- Al diffusion along the Σ7 (111) twist grain boundary in fcc Cu: r2SCAN (remark: this method missed its lab check) energy of the segregated solute minus that at its most stable site in bulk Cu -0.07 eV